DFT results

Formula; Case; Theory; Remark; Adiabatic electron affinity (anion is a weakly bound complex of fragments) [eV]
gaseous SiF4(NMe3); name: tetrafluoro(trimethylamine)silicon; PBE0-D3(BJ)//ωB97X-D3(BJ); "not checked against measurements; the ion is at best metastable; a dipole-bound anion wouldn't show in this basis"; -0.65